Calculated properties

We ran MACE-MPA-0 (machine-learned potential) on Cs4RuO4 in I4/m (remark: not the ground state) and found that its modulus of rigidity (Hill average) is 6.56 GPa, its VRH Young's modulus is 17.78 GPa, its elastic stiffness constant C11 is 33.34 GPa, its elastic stiffness constant C12 is 12.38 GPa, its elastic stiffness constant C13 is 13.88 GPa and its elastic stiffness constant C33 is 36.50 GPa. We ran r2SCAN+rVV10 on cubic BaCa3Pd in Pm-3m and found that its electronic density of states near the Fermi level (within about 0.4 eV) is 0.842 states/eV per atom. When Li substituting for Ag in tetragonal Ca2AgAl7 in P-4m2 (site fraction 1/4) is calculated with SOGGA, the electronic density of states near the Fermi level (within about 0.4 eV) is 0.282 states/eV per atom. When the hexagonal Sc3Ga4Ge2(10-10) surface in P-62m (5.9 Å thick layer) is calculated with HSE, the electronic density of states near the Fermi level (within about 0.2 eV) is 0.372 states/eV per atom. When a neutral Al interstitial in rhombohedral MnPt2Al4 in R-3m (calculated in a cell of 28 atoms) is calculated with GGA-PBEsol, the electronic density of states near the Fermi level (within about 0.4 eV) is 0.511 states/eV per atom, the spin polarization ratio near the Fermi energy is -48.04 %, the total magnetic moment per cell is 4.403 μB and the maximum site-projected spin moment is 1.619 μB. When neutral H in an interstitial position in monoclinic strontium tin oxide (SrSnO3) in P21/m (30-atom cell, chemical potentials of the pure elements) is calculated with GGA-PBEsol, the E_form is 0.39 eV. When a neutral Mn vacancy in monoclinic Na2MnGeO4 in Pc (calculated in a cell of 32 atoms) is calculated with DD-RSH-CAM, the calculated energy of the lowest unoccupied state relative to the highest occupied state is 4.851 eV, the total magnetic moment per cell is 13 μB and the maximum site-projected spin moment is 4.373 μB. When the cubic Ag3ZnIn8(111) surface in Pm-3m (11.3 Å thick layer) is calculated with WC, the calculated band gap is 0.00 eV. When the monoclinic SrZnSn2(010) surface in P21/m (9.0 Å thick layer) is calculated with HISS (remark: doubtful), the electronic density of states near the Fermi level (within about 0.2 eV) is 0.263 states/eV per atom. We ran r²SCAN on MgHgTeSe in Pm and found that its average electron effective mass is 0.11 m₀. When the (11-20) surface plane of trigonal thallium hexafluorogermanate (Tl2GeF6) in P-3m1 (5.8 Å thick layer) is calculated with r²SCAN, the electron affinity is 2.40 eV. When the tetragonal AlZrTaO6(100) surface in P42nm (4.7 Å thick layer) is calculated with HSE, the calculated band gap is 5.33 eV. When a (001) film of YScSb2 (about 8 Å thick ({110} on the underlying cubic axes)) is calculated with rMS-RPBEl, the work function Φ is 3.80 eV. We ran r²SCAN on D024 ZrPd3 in P63/mmc and found that its crystal density is 10.65 g cm⁻³, its mean distance to the closest neighbouring atom is 2.803 angstrom, its unit cell dimension a is 5.642 angstrom, its unit cell dimension c is 9.282 angstrom and its average distance from Zr to its 12 nearest neighbors is 2.832 angstrom. When it is measured, a = 5.612, c = 9.235 Å (DO24). When CdHgZn6Te8 in Cm is calculated with HSE, the calculated band gap is 1.52 eV. We ran r2SCAN+SOC on the (001) surface of PdSbF6 in Fm-3m (8.3 Å film) and found that its work function Φ is 6.59 eV. We ran HSE06+D3 on a two-dimensional crystal of trigonal Mg2Al2S3Te2 in P-3m1 (1 ML) and found that its mean distance to the closest neighbouring atom is 2.420 angstrom, its out-of-plane distance between the outermost atoms is 12.38 angstrom and its unit cell dimension a is 3.930 angstrom. When the orthorhombic Ti2VSi2Ge(100) surface in Cmmm (10.6 Å thick layer) is calculated with HSE, the work function Φ is 4.08 eV. When the rhombohedral LuTlPo2(11-20) surface in R-3m (13.2 Å thick layer) is calculated with GGA-PBEsol, the surface energy is 0.45 J m-2. We ran HSE on Hg substituting for Cd in orthorhombic ordered Mg0.75Cd0.25O in Cmmm (site fraction 1/4) and found that its substitutional energy is 2.37 eV. We ran MACE-MPA-0+D3(BJ) (machine-learned potential) on a neutral Sb-on-Al antisite (next to 4 As) in Al6As5Sb in C222 (24-atom cell, from the pure elements) and found that its E_form is 1.64 eV. We ran GGA-PBEsol on neutral Tl on the Ac site in monoclinic AcYTl2Se4 in P2/m (calculated in a cell of 32 atoms) and found that its calculated largest E_g near the Fermi energy is 1.262 eV and its calculated energy of the lowest unoccupied state relative to the highest occupied state is 0.000 eV. When neutral Se on the S site (site 3 of 3) in monoclinic ordered HfS0.75SeTe0.25 in Pm (calculated in a cell of 24 atoms) is calculated with HSE06+D3(BJ), the calculated largest E_g near the Fermi energy is 0.448 eV and the calculated energy of the lowest unoccupied state relative to the highest occupied state is 0.448 eV. When trigonal In2AlNAs2 in P3m1 is calculated with HSE, the electronic density of states near the Fermi level (within about 0.2 eV) is 0.075 states/eV per atom.